Ag3Cu3Sn2 (space group Pmm2, no. 25), -0.75% equibiaxial strain in (100) by DFT (LDA) (remark: doubtful) → energy relative to the unstrained cell 0.810 meV/atom